Simulation summary

Crystal	System	Theory	Remark	log10 k (Eyring, per bond, k in s⁻¹, 80 °C, 1 M etchant)
aqueous Ge–Si oxidation reaction between H2O2 and the Ge(OH)3–SiH3 molecular cluster model of SiGe	stepwise oxidation mechanism, 3 additional explicit waters, etchant concentration 1 mol/L	PBE0-D3(BJ)/SMD//B3LYP-D4	this method missed its lab check; the change with temperature is unreliable; ωB97M-V's barriers for Ge and SiGe are far above those from measured etch rates	0.2